- YZrAsS$_5$ (P2$_1$, monoclinic): r2SCAN+rVV10 D$_{calc}$ 4.24 g/cm^3, ΔE vs. competing phases 57 meV per atom, crystal binding energy relative to isolated atoms 5.05 eV atom⁻¹
- VMoC (Pna21): r2SCAN meta-GGA D$_{calc}$ 7.58 g/cm^3, ΔE vs. competing phases 50 meV per atom, crystal binding energy relative to isolated atoms 6.35 eV atom⁻¹, total density of states (TDOS) at E$_F$ 0.55 per eV per atom
- CaZrSe$_3$ (P2$_1$/m, monoclinic): r2SCAN meta-GGA D$_{calc}$ 4.54 g/cm^3, ΔE vs. competing phases 57 meV per atom, crystal binding energy relative to isolated atoms 4.89 eV atom⁻¹, total density of states (TDOS) at E$_F$ 0.08 per eV per atom
- RuV$_2$O$_5$ (P1, triclinic): r2SCAN+U D$_{calc}$ 5.68 g/cm^3, ΔE vs. competing phases 45 meV per atom
- Mo$_4$Co$_4$Si$_7$ (I4/mmm, tetragonal): r2SCAN meta-GGA D$_{calc}$ 7.38 g/cm^3, ΔE vs. competing phases 23 meV per atom, crystal binding energy relative to isolated atoms 5.37 eV atom⁻¹, total density of states (TDOS) at E$_F$ 0.47 per eV per atom
- FeAlGe$_2$ (Pmma, orthorhombic): r2SCAN meta-GGA D$_{calc}$ 5.11 g/cm^3, ΔE vs. competing phases 178 meV per atom, crystal binding energy relative to isolated atoms 3.95 eV atom⁻¹, total density of states (TDOS) at E$_F$ 0.40 per eV per atom
- CuMnSBr (Pmn21): r2SCAN+U+rVV10 D$_{calc}$ 4.31 g/cm^3, ΔE vs. competing phases 115 meV per atom
- YCoGaTe$_5$ (P$\bar{1}$, triclinic): r2SCAN+rVV10 D$_{calc}$ 5.98 g/cm^3, ΔE vs. competing phases 61 meV per atom, crystal binding energy relative to isolated atoms 3.77 eV atom⁻¹, total density of states (TDOS) at E$_F$ 0.23 per eV per atom
- Mn$_3$Ni$_{24}$Sn$_5$ (Pm$\bar{3}$m, cubic): r2SCAN meta-GGA D$_{calc}$ 9.29 g/cm^3, ΔE vs. competing phases 37 meV per atom, crystal binding energy relative to isolated atoms 4.42 eV atom⁻¹, total density of states (TDOS) at E$_F$ 0.60 per eV per atom
- YAu3S3 (Pbcm): r2SCAN+rVV10 D$_{calc}$ 7.72 g/cm^3, ΔE vs. competing phases 48 meV per atom, crystal binding energy relative to isolated atoms 4.43 eV atom⁻¹
- Ag$_4$CoS$_3$ (Pc, monoclinic), spin-restricted: r2SCAN+rVV10 D$_{calc}$ 6.70 g/cm^3, crystal binding energy relative to isolated atoms 3.57 eV atom⁻¹, total density of states (TDOS) at E$_F$ 0.048 per eV per atom
- AgZn$_5$C$_3$ (P1, triclinic): r2SCAN meta-GGA D$_{calc}$ 6.46 g/cm^3, ΔE vs. competing phases 30 meV per atom, crystal binding energy relative to isolated atoms 3.67 eV atom⁻¹, total density of states (TDOS) at E$_F$ 0.15 per eV per atom